Simulation summary

reaction AlH2(hfac)* → AlH(hfac)* + H* on Ru(0001), hfac: hexafluoroacetylacetonate by RPBE//rev-vdW-DF2 -> transition-state energy relative to the adsorbed reactant 0.00 eV, transition-state level on the energy profile, with the gas-phase reactant as zero -1.32 eV
decomposition of adsorbed Rh(cyclo[C(CHCH3)CHCHCHCH])(1,5-cyclooctadiene) to adsorbed Rh(1,5-cyclooctadiene) and adsorbed cyclo[C(CHCH3)CHCHCHCH] on the (111) surface of rhodium, cod: 1,5-cyclooctadiene by RPBE//rev-vdW-DF2 -> transition-state energy relative to the adsorbed reactant 0.03 eV